Simulation summary

Compound & Case & Method & Remark & Result \\
\hline
MoOCl$_4$ on (1×1)-H/Ru(0001), H at fcc sites & coverage 0.99 per nm², intact & r2SCAN+rVV10 & - & net atoms-in-molecules (Bader) charge on the adsorbate -0.50 e; adsorbate-induced work-function shift, Δφ 1.35 eV; absolute Hirshfeld spin moment of the adsorbate 0.59 μB \\
amorphous In-Ga-Zn oxide (In:Ga:Zn = 1:2:1) & O atom (bonded to 2 In and 1 Ga; 2.96 Å from the defect) at an O vacancy (charge 0; the missing O was bonded to 1 In and 2 Ga; nearest metals In at 1.6 Å, Ga at 1.7 Å, Ga at 2.1 Å, Ga at 3.5 Å and Ga at 3.7 Å) & r2SCAN & such values missed their lab check; a learned potential made the glass & oxygen-17 quadrupolar coupling C_Q 5.07 MHz; EFG asymmetry parameter η 0.58 \\